1. cubic CaYIr in F-43m: N12-SX theoretical energy gap 0.0 eV
2. orthorhombic HfIrGe in Pnma, neutral Hf vacancy defect, simulation box of 24 atoms: PBEsol density of electronic states g(E) within roughly 0.4 eV on either side of the Fermi level 0.466 states/eV per atom
3. hexagonal Co3PdNi2 in P-6m2, (11-20)-oriented surface, 5.1 Å slab: HSE06 theoretical energy gap 0.0 eV
4. cubic Rh3Sn in Pm-3m: SCAN+rVV10 density of electronic states g(E) within roughly 0.2 eV on either side of the Fermi level 0.941 states/eV per atom, mean magnitude of the group velocity on the Fermi surface 3.439 10⁵ m/s